First-principles data

* trigonal VSn3Se8 (P-3m1), -1.5% biaxial strain in the (0001) plane: HSE06+D3(BJ) net spin moment 0.08 μB/atom
* orthorhombic KNp2S6 (Immm): DFT-PBEsol formation energy from the elements -1.11 eV/atom
* orthorhombic ScSnH5 (Immm): DFT-HSE06 (remark: doubtful: it includes the strain energy of another functional's geometry) formation energy from the elements 0.12 eV/atom
* tetragonal In2Rh (I4/mcm): PBEsol+DMFT calculated band gap 0.00 eV
* CaLu3Se4 (Cmmm): optB88-vdW formation energy from the elements -1.75 eV/atom
* antifluorite Mg2Ge (Fm-3m), +1% biaxial strain in the (111) plane: vdW-DF2 cell volume per atom 23.1 Å3/atom
* Al3Sb2As (Cmcm), +1.2% uniaxial strain along [001]: DFT-r2SCAN unit-cell parameter a 12.05 Å, b lattice parameter 6.899 Å, c 6.279 Å, crystallographic density Dx 5.081 g/cm3, mean distance to the closest neighbouring atom 2.704 Å, distance from arsenic to the closest atom in its first coordination shell 2.608 Å
* orthorhombic NaAg3HfS4 (Ima2): DFT-HSE06 calculated band gap 2.42 eV
* monoclinic Ti2Mo5 (C2/m): MACE-MPA-0 (machine-learned potential) formation energy from the elements -0.15 eV/atom
* rhombohedral B2AsBi (R3m): PET-MAD-S 1.6+D3(BJ) (machine-learned potential) cell volume per atom 16.8 Å3/atom
* orthorhombic YZn3Al2 (Cmmm): BEEF-vdW calculated band gap 0.00 eV
* rhombohedral CsSbTe2 (R3m): DFT-HSE06 calculated min. direct gap 1.665 eV